First-principles data

Br2 adsorbed on Si(100)-(2×1), with one H on each dimer atom, coverage 0.85 per nm², reacted: split into 2 × Br (on Si), 1 Br-Br bond opened by ωB97M-V//r²SCAN+rVV10 (remark: not checked against measurements; other products may be lower) => adsorption energy of the reacted state relative to the gas-phase molecule (negative if exothermic) -2.96 eV
Cl$_2$ on p(2×1)-O/W(110), 0.5 ML O in threefold hollows, coverage 0.88 per nm², reacted: split into 2 × Cl (on W), 1 Cl-Cl bond opened by rev-vdW-DF2 (remark: not checked against measurements) => adsorption energy of the reacted state relative to the gas-phase molecule (negative if exothermic) -4.89 eV
O$_3$ on the TiN(111) surface passivated by 1 ML of oxygen in the next nitrogen lattice sites, a third of it O-H groups and the rest bare O, coverage 1.08 per nm², reacted: split into O (on Ti) and O2 (on Ti), 1 O-O bond opened by r²SCAN+rVV10 (remark: not checked against measurements; an idealized termination; other products may be lower) => adsorption energy of the reacted state relative to the gas-phase molecule (negative if exothermic) -7.60 eV
atomic O adsorbed on β-Si3N4(0001) with 6.0 Si-H and 6.0 NH per nm², coverage 0.67 per nm², reacted: OH (with H from the surface, on Si) by RPBE-D3//r²SCAN+rVV10 (remark: not checked against measurements; other products may be lower) => adsorption energy of the reacted state relative to the gas-phase molecule (negative if exothermic) -6.27 eV
adsorbed HCHO on alpha-quartz SiO$_2$(0001), 9.7 geminal SiOH/nm², coverage 0.70 per nm², reacted: CH3O2 (with OH from the surface, on Si) by rev-vdW-DF2//r²SCAN+rVV10 (remark: the same calculation in r2SCAN+rVV10 missed its lab check; other products may be lower) => adsorption energy of the reacted state relative to the gas-phase molecule (negative if exothermic) -0.70 eV
BuPO3H2 adsorbed on hydroxylated monoclinic HfO2(-111), with 2.3 terminal OH and 2.3 bridging OH per nm², coverage 0.76 per nm², reacted: split into C4H10PO3 (on Hf) and H (on O), 1 O-H bond opened by rev-vdW-DF2//r²SCAN+rVV10 (remark: not checked against measurements; other products may be lower) => adsorption energy of the reacted state relative to the gas-phase molecule (negative if exothermic) -3.17 eV
HI adsorbed on hydroxylated monoclinic ZrO2(-111), with 4.5 bridging OH per nm², coverage 0.75 per nm², reacted: split into I (on Zr) and H (on O), 1 I-H bond opened by HSE06-D3//r²SCAN+rVV10 (remark: not checked against measurements; other products may be lower) => adsorption energy of the reacted state relative to the gas-phase molecule (negative if exothermic) -2.18 eV
acetylacetone (enol) adsorbed on bare β-Ga2O3(010), coverage 0.73 per nm², reacted: split into C5H7O2 (on Ga) and H (on O), 1 O-H bond opened by ωB97M-V//r²SCAN+rVV10 (remark: the surface is metastable, as it has a lower form; other products may be lower) => adsorption energy of the reacted state relative to the gas-phase molecule (negative if exothermic) -3.41 eV
Cl2 adsorbed on hydroxylated hexagonal La2O3(0001), with 10.0 OH per nm², coverage 0.83 per nm², reacted: split into 2 × Cl (on La), 1 Cl-Cl bond opened by r²SCAN+rVV10 (remark: not checked against measurements; one of several forms of this termination; the surface is metastable, as it has a lower form; other products may be lower) => adsorption energy of the reacted state relative to the gas-phase molecule (negative if exothermic) -2.17 eV
atomic O adsorbed on chlorinated α-Al2O3(0001), with 5.1 terminal Cl and 5.1 bridging OH per nm², coverage 0.73 per nm², reacted: OCl (with Cl from the surface, on Al) by ωB97M-V//r²SCAN+rVV10 (remark: not checked against measurements; other products may be lower) => adsorption energy of the reacted state relative to the gas-phase molecule (negative if exothermic) -2.45 eV
acetic acid adsorbed on bare wurtzite ZnO(10-10), coverage 0.75 per nm², reacted: split into C2H3O2 (on Zn) and H (on O), 1 O-H bond opened by ωB97M-V//r²SCAN+rVV10 (remark: not checked against measurements) => adsorption energy of the reacted state relative to the gas-phase molecule (negative if exothermic) -2.43 eV
iPrOH adsorbed on bare θ-TaN(0001), ending in Ta, coverage 1.12 per nm², reacted: split into C3H7O (on Ta) and H (on Ta), 1 O-H bond opened by r²SCAN+rVV10 (remark: this method missed its lab check; the surface is metastable, as it has a lower form; other products may be lower) => adsorption energy of the reacted state relative to the gas-phase molecule (negative if exothermic) -4.67 eV